Ti3In (Pm-3m) | DFT (r2SCAN) | colour CIELAB (L*): 79 | colour CIELAB (a*): 6 | colour CIELAB (b*): 7 | colour CIELAB (C*): 9
Nb3Be3Ga2 (Cmcm) | DFT (r2SCAN) | colour CIELAB (L*): 76 | colour CIELAB (a*): 0.00 | colour CIELAB (b*): 3 | colour CIELAB (C*): 3
Hf2Mn3Ge (R-3m) | DFT (r2SCAN) | colour CIELAB (L*): 77 | colour CIELAB (a*): 2 | colour CIELAB (b*): 4 | colour CIELAB (C*): 4
Ag2MgAsSe4 (I-4) | r2SCAN+rVV10 | colour CIELAB (L*): 57 | colour CIELAB (a*): 8 | colour CIELAB (b*): -6 | colour CIELAB (C*): 10
Sc5Ir6Al (Immm) | DFT (r2SCAN) | colour CIELAB (L*): 78 | colour CIELAB (a*): 1 | colour CIELAB (b*): 19 | colour CIELAB (C*): 19
SrCaGa2Sn2 (P63/mmc) | DFT (r2SCAN) | colour CIELAB (L*): 77 | colour CIELAB (a*): 1 | colour CIELAB (b*): -1 | colour CIELAB (C*): 1
Ca3Ru4Sn4 (I-43m) | DFT (r2SCAN) | colour CIELAB (L*): 70 | colour CIELAB (a*): 6 | colour CIELAB (b*): -4 | colour CIELAB (C*): 8
CuPdSe4 (P2/c) | DFT (r2SCAN) | colour CIELAB (L*): 75 | colour CIELAB (a*): 0.00 | colour CIELAB (b*): -2 | colour CIELAB (C*): 2
ZrW2B4 (Immm) | DFT (r2SCAN) | colour CIELAB (L*): 80 | colour CIELAB (a*): -3 | colour CIELAB (b*): 3 | colour CIELAB (C*): 5
Ba6Ag5 (Immm) | DFT (r2SCAN) | colour CIELAB (L*): 60 | colour CIELAB (a*): -1 | colour CIELAB (b*): -22 | colour CIELAB (C*): 22
Sc2HfZnN (P4/mmm) | DFT (r2SCAN) | colour CIELAB (L*): 76 | colour CIELAB (a*): -6 | colour CIELAB (b*): -4 | colour CIELAB (C*): 7
LaRh3As (I4mm) | DFT (r2SCAN) | colour CIELAB (L*): 78 | colour CIELAB (a*): -1 | colour CIELAB (b*): 2 | colour CIELAB (C*): 2
Pd8Al2Se (C2/m) | DFT (r2SCAN) | colour CIELAB (L*): 78 | colour CIELAB (a*): 0.00 | colour CIELAB (b*): 4 | colour CIELAB (C*): 4
Mg2Ir2Ga (Immm) | DFT (r2SCAN) | colour CIELAB (L*): 79 | colour CIELAB (a*): 1 | colour CIELAB (b*): 6 | colour CIELAB (C*): 6
Zr6Sb2As (Amm2) | DFT (r2SCAN) | colour CIELAB (L*): 80 | colour CIELAB (a*): 0.00 | colour CIELAB (b*): 16 | colour CIELAB (C*): 16
Sc2ZrGa (P4/mmm) | DFT (r2SCAN) | colour CIELAB (L*): 77 | colour CIELAB (a*): 2 | colour CIELAB (b*): 4 | colour CIELAB (C*): 4
TiVB3 (Cmcm) | DFT (r2SCAN) | colour CIELAB (L*): 78 | colour CIELAB (a*): 1 | colour CIELAB (b*): 3 | colour CIELAB (C*): 3
Ni7Ga (P-6m2) | DFT (r2SCAN) | colour CIELAB (L*): 85 | colour CIELAB (a*): -2 | colour CIELAB (b*): 5 | colour CIELAB (C*): 5
Pd8Cu2S (Immm) | DFT (r2SCAN) | colour CIELAB (L*): 80 | colour CIELAB (a*): 0.00 | colour CIELAB (b*): 2 | colour CIELAB (C*): 2
V2ZnC MAX phase | DFT (r2SCAN) | colour CIELAB (L*): 78 | colour CIELAB (a*): -4 | colour CIELAB (b*): 3 | colour CIELAB (C*): 5
NbMoB3 (Cmcm) | DFT (r2SCAN) | colour CIELAB (L*): 83 | colour CIELAB (a*): 2 | colour CIELAB (b*): 10 | colour CIELAB (C*): 10
ScMg4Rh5 (P4/mmm) | DFT (r2SCAN) | colour CIELAB (L*): 78 | colour CIELAB (a*): 1 | colour CIELAB (b*): 5 | colour CIELAB (C*): 5
HfTiMnRh (F-43m) | DFT (r2SCAN) | colour CIELAB (L*): 81 | colour CIELAB (a*): 1 | colour CIELAB (b*): -3 | colour CIELAB (C*): 3
CrMnP (P-62m) | DFT (r2SCAN) | colour CIELAB (L*): 74 | colour CIELAB (a*): 3 | colour CIELAB (b*): 4 | colour CIELAB (C*): 5